Hf₄ZrC₅ (hafnium zirconium carbide) (I4/m, No. 87)
functional: the RPA on the bulk modulus (on r2SCAN's orbitals)
B_0 (RPA): 248 GPa